Simulation summary

Q: What does optB86b-vdW give for InGeSe (R-3m)?
A: The energy of exfoliation is 19.4 meV/Å^2, the ionisation energy of a free-standing layer is 5.64 eV, the total magnetic moment per area of an isolated single layer is 0 μB per nm², the theoretical difference between the minimum direct gap and the fundamental band gap of the freestanding monolayer is 0.00 eV and the theoretical bulk-to-monolayer band-gap widening is 0.708 eV.

Q: What does optB86b-vdW give for Zr3Te2 (I4/mmm)?
A: The energy of exfoliation is 31.2 meV/Å^2, the ionisation energy of a free-standing layer is 4.28 eV, the total magnetic moment per area of an isolated single layer is 0 μB per nm², the theoretical bulk-to-monolayer band-gap widening is 0.00 eV and the work function difference ΔΦ between the two faces of a free-standing layer is 0.00 eV.

Q: What does optB86b-vdW give for HfSe2S (P21/m)?
A: The energy of exfoliation is 24.4 meV/Å^2, the ionisation energy of a free-standing layer is 5.62 eV, the total magnetic moment per area of an isolated single layer is 0 μB per nm², the theoretical difference between the minimum direct gap and the fundamental band gap of the freestanding monolayer is 0.24 eV and the theoretical bulk-to-monolayer band-gap widening is 0.109 eV.

Q: What does vdW-DF3-opt2 give for RuBaB (P4/nmm)?
A: The energy of exfoliation is 36.1 meV/Å^2.